Relaxed structures from a DFT study of perovskite BaZrO3 with 1 Sc for Zr and 1 Ta for Zr in 8 formula units; lowest arrangement found, stress-free

They can include metastable forms, forms that only their symmetry keeps from distorting, and reference structures, such as a clean host or a free molecule. Many lattices were held, and may come from another functional. Learned potentials proposed many of the starting structures, and made any amorphous part.

A crystal, started in the perovskite structure (Ba8ScTaZr6O24), loosely relaxed in PBEsol with the lattice free:
{"group": "P4/mmm", "cell": {"a": 8.319, "c": 8.335}, "sites": [["Ba", "8r", 0.2478, 0.2478, 0.2444], ["O", "2g", 0, 0, 0.2618], ["O", "2h", 0.5, 0.5, 0.2501], ["O", "4i", 0, 0.5, 0.2516], ["O", "4l", 0, 0.2502, 0], ["O", "4m", 0, 0.242, 0.5], ["O", "4n", 0.2502, 0.5, 0], ["O", "4o", 0.2486, 0.5, 0.5], ["Sc", "1a", 0, 0, 0], ["Ta", "1b", 0, 0, 0.5], ["Zr", "1c", 0.5, 0.5, 0], ["Zr", "1d", 0.5, 0.5, 0.5], ["Zr", "2e", 0, 0.5, 0.5], ["Zr", "2f", 0, 0.5, 0]]}

A crystal, started in the perovskite structure (Ba8ScTaZr6O24), loosely relaxed in PBEsol with the lattice free:
{"group": "P4/mmm", "cell": {"a": 8.324, "c": 8.322}, "sites": [["Ba", "8r", 0.2442, 0.2442, 0.2476], ["O", "2g", 0, 0, 0.2512], ["O", "2h", 0.5, 0.5, 0.2407], ["O", "4i", 0, 0.5, 0.2493], ["O", "4l", 0, 0.2529, 0], ["O", "4m", 0, 0.2507, 0.5], ["O", "4n", 0.2592, 0.5, 0], ["O", "4o", 0.2511, 0.5, 0.5], ["Sc", "1a", 0, 0, 0], ["Ta", "1c", 0.5, 0.5, 0], ["Zr", "1b", 0, 0, 0.5], ["Zr", "1d", 0.5, 0.5, 0.5], ["Zr", "2e", 0, 0.5, 0.5], ["Zr", "2f", 0, 0.5, 0]]}

A crystal, started in the perovskite structure (Ba8ScTaZr6O24), relaxed in PBEsol with the lattice free:
{"group": "P2/m", "cell": {"a": 8.305, "b": 8.332, "c": 8.321, "beta": 90.0}, "sites": [["Ba", "4o", 0.2521, 0.253, 0.7559], ["Ba", "4o", 0.2523, 0.2529, 0.2449], ["O", "2i", 0, 0.2497, 0], ["O", "2j", 0.5, 0.2495, 0], ["O", "2k", 0, 0.2513, 0.5], ["O", "2l", 0.5, 0.258, 0.5], ["O", "2m", 0.0249, 0, 0.7499], ["O", "2m", 0.2498, 0, 0.0241], ["O", "2m", 0.2515, 0, 0.4751], ["O", "2m", 0.4761, 0, 0.7482], ["O", "2n", 0.0117, 0.5, 0.2517], ["O", "2n", 0.2498, 0.5, 0.9889], ["O", "2n", 0.258, 0.5, 0.5108], ["O", "2n", 0.4897, 0.5, 0.2618], ["Sc", "1e", 0.5, 0.5, 0], ["Ta", "1h", 0.5, 0.5, 0.5], ["Zr", "1a", 0, 0, 0], ["Zr", "1b", 0, 0.5, 0], ["Zr", "1c", 0, 0, 0.5], ["Zr", "1d", 0.5, 0, 0], ["Zr", "1f", 0, 0.5, 0.5], ["Zr", "1g", 0.5, 0, 0.5]]}

A crystal, started in the perovskite structure (Ba8ScTaZr6O24), relaxed in r2SCAN+rVV10 with the lattice free:
{"group": "P4/mmm", "cell": {"a": 8.344, "c": 8.36}, "sites": [["Ba", "8r", 0.2478, 0.2478, 0.2447], ["O", "2g", 0, 0, 0.2626], ["O", "2h", 0.5, 0.5, 0.2502], ["O", "4i", 0, 0.5, 0.2518], ["O", "4l", 0, 0.2503, 0], ["O", "4m", 0, 0.2415, 0.5], ["O", "4n", 0.2502, 0.5, 0], ["O", "4o", 0.2485, 0.5, 0.5], ["Sc", "1a", 0, 0, 0], ["Ta", "1b", 0, 0, 0.5], ["Zr", "1c", 0.5, 0.5, 0], ["Zr", "1d", 0.5, 0.5, 0.5], ["Zr", "2e", 0, 0.5, 0.5], ["Zr", "2f", 0, 0.5, 0]]}

A crystal, started in the perovskite structure (Ba8ScTaZr6O24), relaxed in LDA with the lattice free:
{"group": "P2/m", "cell": {"a": 8.236, "b": 8.276, "c": 8.251, "beta": 90.0}, "sites": [["Ba", "4o", 0.2522, 0.2534, 0.756], ["Ba", "4o", 0.2524, 0.2533, 0.2449], ["O", "2i", 0, 0.2497, 0], ["O", "2j", 0.5, 0.2498, 0], ["O", "2k", 0, 0.2512, 0.5], ["O", "2l", 0.5, 0.2578, 0.5], ["O", "2m", 0.0299, 0, 0.7499], ["O", "2m", 0.2498, 0, 0.0288], ["O", "2m", 0.2514, 0, 0.4701], ["O", "2m", 0.4715, 0, 0.7483], ["O", "2n", 0.0143, 0.5, 0.2515], ["O", "2n", 0.2502, 0.5, 0.9866], ["O", "2n", 0.2578, 0.5, 0.513], ["O", "2n", 0.4877, 0.5, 0.2611], ["Sc", "1e", 0.5, 0.5, 0], ["Ta", "1h", 0.5, 0.5, 0.5], ["Zr", "1a", 0, 0, 0], ["Zr", "1b", 0, 0.5, 0], ["Zr", "1c", 0, 0, 0.5], ["Zr", "1d", 0.5, 0, 0], ["Zr", "1f", 0, 0.5, 0.5], ["Zr", "1g", 0.5, 0, 0.5]]}
